Simulation summary

r2SCAN gives an O atom (bonded to 3 Ga; to 2 Ga without the defect; 3.59 Å from the defect) at an O vacancy holding one H (charge -1; as H on metal; the missing O was bonded to 3 Ga; nearest metals Ga at 1.6 Å, Ga at 1.8 Å, Ga at 2.1 Å, Ga at 3.4 Å and Ga at 3.4 Å) in a-Ga-Zn-O (cation ratio Ga:Zn = 5:1) (remark: not checked against measurements; a learned potential made the glass; metals trap two of the electrons, and in HSE06 such forms are almost never as stable as charge +1; without the cell's charged background, about 0.2 eV higher per unit of positive charge; with the core hole its sign may differ) an initial-state O 1s core-level binding energy shift relative to the O average in the defect-free film of -0.35 eV and an O 1s binding energy shift without final-state effects, relative to the same atom in the absence of the defect of -0.05 eV.
RPBE//rev-vdW-DF2 gives Al(CH3)F* on Ru(0001) (remark: the same calculation in rev-vdW-DF2 missed its lab check; some starts fell apart, so it may be short-lived) an E_f (vs. Al(s), CH4(g), HF(g), H2(g)) of -1.50 eV.
binary-encounter-Bethe (BEB) theory on Hartree-Fock orbitals with an ωB97M-V threshold gives gaseous NbF5(C2H4) (name: (ethylene)pentafluoroniobium) (remark: not checked against measurements; Hartree-Fock's electronic state may differ from DFT's) a 100 eV total electron ionisation (EI) cross-section of 12.0 Å², a 200 eV total electron ionisation (EI) cross-section of 10.9 Å², a 500 eV total electron ionisation (EI) cross-section of 7.14 Å² and a 1000 eV total electron ionisation (EI) cross-section of 4.53 Å².
B2GP-PLYP-D3(BJ)//ωB97X-D3(BJ) gives the gas-phase dissociation RuCp(SiH3)(CO)2 → RuCp(SiH3)(CO) + CO (remark: not checked against measurements) a bond strength (BDE, 0 K) of 2.03 eV.
r2SCAN gives Ba replacing Zr in monoclinic zirconia (No. 14) (charge -2) (remark: such values missed their lab check; HSE06 may give another structure) an initial-state ΔBE(O 1s) w.r.t. perfect crystal (one atom at r = 2.4 Å from defect center, 3rd highest value of 3 site types at this r) of -0.89 eV, an O 1s BE(defective) − BE(pristine), initial state only, single atom, 2nd highest value of 3 kinds of site at 2.4 Å from the defect centre of -0.77 eV, an O 1s binding energy shift from the defect-free crystal in the initial-state approximation, for one atom 2.4 Å from the defect centre (highest value of 3 site types at this distance) of -0.69 eV, an O 1s XPS binding energy shift from the pristine host (initial-state approximation, one atom 2.5 Å away from the defect center) of -0.60 eV, a mean O 1s BE shift vs. defect-free bulk in the initial-state approximation (2 atoms 2.6 Å from the defect centre, lower-valued of 2 groups at this distance) of -0.77 eV and an initial-state O 1s core-level shift (CLS, binding-energy scale) from pristine bulk for one atom in the shell 2.6 Å from the defect center, higher in value of the shell's 2 site classes of -0.71 eV.
r2SCAN predicts that the (21-34) twin boundary in A3 Os (remark: not checked against measurements) has an ideal work of separation referenced to relaxed pristine surfaces of 5.66 J m-2 and an ideal work of cleavage of the bulk crystal on the GB planes of 8.23 J m-2.
r2SCAN predicts that a free-standing 1.1 nm thick (111) film of Rh (Fm-3m) (5 atomic layers, with 8 O atoms/nm² adsorbed in an ordered layer on the top face, 300 K, current along [1-21]) (remark: not checked against measurements; magnetic here, unlike the bulk, perhaps spuriously; functionals differ widely on its moments) has a ballistic conductance per unit width of 22.2 G₀/nm, a ballistic conductance per unit cross-sectional area of 1.57 ×10¹⁵ S/m², a specific ballistic conductance (G/A) divided by its bulk value of 0.680, a CRTA conductivity divided by the bulk value at identical τ of 0.503, a majority-spin fraction of the ballistic conductance of 49 % and a ballistic conductance normalized to the clean-film value in the same crystallographic direction of 0.904.
PBEsol gives wurtzite Al0.75Sc0.25N containing 8.33 at.% yttrium relative to total cations ((0001) film at +2% biaxial strain, one quasi-random Al32Sc12Y4N48 cell) (remark: the same calculation in r2SCAN+rVV10 missed its lab check) a square of the thickness-mode electromechanical coupling factor kt of 30.2 %.